DFT results

LuNiSi₂ (Cmcm, No. 63), (111) face, spin-unpolarized by r2SCAN meta-GGA => γ_surf 1.6 J m-2
Magnéli phase O₁₁V₆ by HSE06 hybrid DFT => computed energy band gap 0.0 eV
Ag₁₆Be₇Ge₈MgS₃₂ (I4̄, No. 82) by r2SCANh => computed energy band gap 2.6 eV
N₅Sc₄Ti (I4/mmm, No. 139), temperature: 1600 by PET-MAD => thermal expansion anisotropy (α_max − α_min along the cell axes) from 300 K to 1600 K in MD with a universal potential 0.5 ppm/°C
OsV (Pm3̄m, No. 221) by r2SCAN meta-GGA => net magnetization 0.4 μB per atom
Ba₂BiInS₅ (Cmc2₁, No. 36) by an optimally tuned hybrid (PBE-based) => tuned amount of Fock exchange in the short range 24.4 %, position variance ⟨r²⟩ − ⟨r⟩² of the tuning Wannier function 2.47 Å²
CaRh₅Sc₂Ti₂ (P4/mmm, No. 123) by r2SCAN meta-GGA => formation energy -0.9 eV per atom
CaLa₂Ni₆ (P6/mmm, No. 191) by r2SCAN meta-GGA (remark: the magnetic order is undecided) => net magnetization 0.0 μB per atom
Ta₄TiW₃ (R3m, No. 160) by r2SCAN meta-GGA => area-averaged γ of the equilibrium crystal shape (ECS) 2.89 J m-2, Wulff shape flatness 1.004, elongation of the equilibrium crystal shape 1, sphericity of the Wulff shape 0.95, 5 nm particle formation energy 0.355 eV per atom
Ge₂Ni₃Ru (Pmc2₁, No. 26), (102) face by r2SCAN meta-GGA (remark: on the RuGe side of (102), next to Ni) => ΔE‡_diss(H₂S*, r²SCAN) 0.09 eV, r2SCAN dissociative adsorption energy of H₂S (adjacent fragments) -1.55 eV
pseudobrookite cobalt dititanate, ion: Cu, by: interstitial, directions: 1 by a search for hops corrected in HSE06 (with a learned potential, which alone relaxed some or all structures) => HSE06 diffusion barrier for interstitial copper along the most favourable path 0.931 eV
Ca₃O₇Zr₂ (Cmc2₁, No. 36) by r2SCAN meta-GGA => volume per atom 13 Å^3/atom